## ZnSrBa₂ (space group P4mm), (110)-oriented surface, 5.7 Å thick
vdW-DF2 results
density of states N(E) averaged over approximately EF ± 0.2 eV: 1.416 states/eV per atom

## rock-salt ScSe (space group Fm3̄m)
r²SCAN results
a-axis lattice constant: 5.470 Å
experiment: a = 5.398 Å (NaCl type, 298 K)

## Cd₂CaSrP₃ (space group Cm)
r²SCAN results
enthalpy of formation: -0.85 eV/atom

## In₅Pt (space group C2/m)
HISS results
density of states N(E) averaged over approximately EF ± 0.4 eV: 0.178 states/eV per atom

## AgVF6 (space group P42/mcm), neutral V-on-Ag antisite, 32-atom cell
r2SCAN+D3(BJ) results
total spin magnetic moment of the cell: 4 μ_B
max. atomic spin moment ms: 1.565 μ_B

## CoPd3Se6 (space group R-3), Fe substituting for Pd (8-fold site), 1 in 12
r²SCAN results
a-axis lattice constant: 6.365 Å
c: 16.76 Å
average of the 8 shortest interatomic distances from the doping site: 2.649 Å
change in average atomic volume: -0.628 %

## Ta₂NiS₆, V_S⁰ (next to 1 Ni) in a sheet, 27-atom cell, chemical potentials of the pure elements
PET-OMat-S (machine-learned potential) results
E_form: 2.16 eV

## MoZrSi (space group Pnma), (001)-oriented surface, 16.3 Å thick
MS-B86bl results
density of states N(E) averaged over approximately EF ± 0.2 eV: 0.545 states/eV per atom

## orthorhombic perovskite AlScO₃, Ba_Sc, 1 out of 8
HSE06 results
theoretical largest gap near EF: 5.226 eV
theoretical energy gap between occupied and unoccupied states: 0.665 eV
total spin magnetic moment of the cell: 1 μ_B
max. atomic spin moment ms: 0.279 μ_B

## Ni3V2O8 (space group Cmce), F substituting for O (site 2 of 3), 1 in 16
r2SCAN+rVV10 results
max. atomic spin moment ms: 1.648 μ_B

## RuNb₇ (space group I4/mmm), V_Nb⁰ (site 1 of 3), 32 atoms per supercell
r²SCAN results
mean radial shift ⟨Δr⟩ of the defect's first neighbours (negative if inward): -0.054 Å
maximum change in position of a host atom: 0.056 Å

## InAu₂Pd (space group I4̄m2)
optB86b-vdW results
density of states N(E) averaged over approximately EF ± 0.2 eV: 0.396 states/eV per atom
mean magnitude of the group velocity on the Fermi surface: 8.669 10⁵ m/s

## ZnNi₂Co (space group R3̄m)
HSE06 results
remark: doubtful: it includes the strain energy of another functional's geometry
enthalpy of formation: -0.01 eV/atom

## Mn₂CdBr₆ (space group C2/m)
PBEsol+DMFT results
maximum long-time d-shell magnetic moment in the paramagnetic phase: 4.872 μ_B
maximum equal-time d-shell moment: 4.885 μ_B

## AgPd₄ (space group R3̄m)
PBEsol results
density of states N(E) averaged over approximately EF ± 0.4 eV: 1.406 states/eV per atom

## β-B₃Si, V_Si⁰ (site 2 of 2), 32-atom supercell, B-rich conditions
r²SCAN results
E_form: 2.89 eV

## MoRh2Co (space group I4/mmm)
PET-OMat-S (machine-learned potential) results
remark: without LO-TO splitting
highest phonon wavenumber at q = 0 (without LO–TO splitting): 221 cm⁻¹

## Nb2Ni2GeSi (space group Pmc21)
r²SCAN results
enthalpy of formation: -0.64 eV/atom

## CaCrF5 (space group C2/c), Lu substituting for Ca, 1 in 4
HSE06 results
remark: doubtful: it includes the strain energy of another functional's geometry
ΔE_sub: -0.16 eV

## In₂PAs (space group I2₁2₁2₁), Cd_In (site 2 of 3), 1 out of 16
HSE06 results
theoretical largest gap near EF: 0.804 eV
theoretical energy gap between occupied and unoccupied states: 0.000 eV

## Sc₅SbTe₄ (space group I4/m), Cᵢ⁰, 30-atom cell, chemical potentials of the pure elements
PBEsol results
E_form: 1.95 eV

## orthorhombic MnCsO₄, (001)-oriented surface, 11.9 Å thick
LDA results
theoretical band-gap energy: 2.25 eV

## In₆Ir₄Ba, (001)-oriented film, ≈10-Å-thick layer, indices in the ordered crystal's lattice basis
r²SCAN results
E_vac − EF: 4.01 eV

## Al₃Pt₂Ba₂ (space group C2/m)
HSE06 results
enthalpy of formation: -0.85 eV/atom

## TaHf₂S₄Se₂ (space group P3m1), Y_Ta, 1 out of 4
r2SCAN+rVV10 results
ΔE_sub: -2.82 eV

## Ba3Pt7Cu2 (space group R-3m), neutral Pt-on-Cu antisite, 36-atom cell, from the pure elements
HSE06 results
remark: doubtful: it includes the strain energy of another functional's geometry
E_form: 0.10 eV

## Al₂Pt₈Rh (space group C2/m)
PET-OMAD-S (machine-learned potential) results
cell volume per atom: 14.6 Å^3/atom

## WTa₄C₅ (space group C2/m)
PBEsol results
cell volume per atom: 10.8 Å^3/atom

## BeCN2 (space group I-42d), Ge substituting for N, 1 in 24
r²SCAN results
total spin magnetic moment of the cell: 1 μ_B
max. atomic spin moment ms: 0.081 μ_B

## InCu₄La (space group F4̄3m), Ba_La, 1 out of 4
optPBE-vdW results
ΔE_sub: 1.35 eV

## Hf3Te (space group P1), Se substituting for Te, 1 in 8
r²SCAN results
a-axis lattice constant: 5.556 Å
lattice parameter b: 8.380 Å
c: 8.394 Å
average of the 9 shortest interatomic distances from the doping site: 2.837 Å
change in average atomic volume: -1.130 %

## CdAg₂SiS₂Se₂ (space group Fmm2)
PBEsol results
theoretical band-gap energy: 0.48 eV